Crystal & Symmetry & Case & Theory & Calculated gap between filled and empty levels [eV] & Net spin moment of the cell [μB] & Largest spin moment on one atom [μB] \\
\hline
La2MoO6 & I41/acd, #142 & Pt incorporated on the Mo sublattice, 1 in 4 & M05 & 2.299 & 2 & 0.672 \\